Hf2Ta3Pt (space group R-3m) | HSE06 hybrid DFT | N(E) within ~0.2 eV of EF 0.585 states/eV per atom
AlAs6In5 (space group P3m1) | PET-MAD-S 1.6+D3(BJ) (machine-learned potential) | frequency of the lowest Γ-point optical mode (negative values denote imaginary frequencies) 29.22 cm⁻¹